Task: estimate the PBEsol+U result for CuZn2P2O8 (P-1, triclinic).
Answer: largest spin moment on one atom 0.683 μB

Q: What does DFT (PBEsol) give for the (100) surface of LaPtAuAl5 (Imm2) (8.3 Å film) (remark: doubtful)?
A: The density of states within about 0.2 eV of the Fermi level is 0.430 states/eV per atom.

Task: estimate the HSE12 result for SrCuInSe3(010) (P2_1/m, monoclinic) (8.1 Å film).
Answer: ionization potential 5.95 eV

Q: What does r2SCAN+SOC give for Co substituting for Hf (6-fold site) in Hf3Ge2 (P4/mbm) (8.33% Co)?
A: The density of states within about 0.4 eV of the Fermi level is 0.582 states/eV per atom.

Task: estimate the DFT (PBEsol) result for the (311) surface of Ag (Fm-3m) (7.3 Å film).
Answer: work function 4.31 eV
As measured, Ag (Fm-3m) has a work function of 4.64 eV.

Task: estimate the N12 result for the (100) surface of ScHfCu (P4/nmm) (4.7 Å film).
Answer: density of states within about 0.2 eV of the Fermi level 1.492 states/eV per atom

Q: What does HSE06 hybrid DFT give for IrCo2Pt(100) (P4/nmm, tetragonal) (5.6 Å film) (remark: doubtful)?
A: The work function is 4.90 eV.

Task: estimate the r2SCAN meta-GGA result for Ni substituting for Zn in Y4ZnSe3 (Pm-3m) (1 in 4) (remark: doubtful).
Answer: substitution energy 0.61 eV